Calculated properties

## Zn2Sr2As3 [C2/m, monoclinic], Te-for-As substitution (Te_As), on the 4i (0.35, 0, 0.71) site
HSE06 results
charge-state transition level (0/+) referenced to the VBM: 0.64 eV
charge-state transition level (0/+) under the CBM: 0.01 eV